DFT results

Within vdW-DF-cx, HfI6K2 (space group #87) is found to have a net spin moment of 0.00 Bohr magnetons per atom.
TlOF (space group Fddd) was studied in r²SCAN, where its atomic volume equals 14.2 Å3/atom.
RhRuY2 (space group #225) was studied in r²SCAN, where its shear modulus μ equals 50 GPa and its Young's modulus E equals 131 GPa.
Au2LuSi2Y (space group #187) was studied in r²SCAN, where its enthalpy of formation equals -0.87 eV atom⁻¹.
BiClCs2F4 (space group #123) was studied in HSE06, where its computed minimum direct energy gap equals 4.59 eV.
PdTaTe5 (space group #63) was studied in PBE, where its net spin moment equals 0.00 Bohr magnetons per atom.
C2LiNSr (space group #6) was studied in PBEsol, where its computed minimum direct energy gap equals 1.36 eV.
NpPuAs3Te (space group P21/m) was studied in r²SCAN, where its volumetric mass density equals 9.46 g/cc, its energy above the lowest-energy combination of other phases equals 45 meV per atom, its atomisation energy per atom equals 4.10 eV atom⁻¹ and its density of states at the Fermi level equals 0.28 per eV per atom.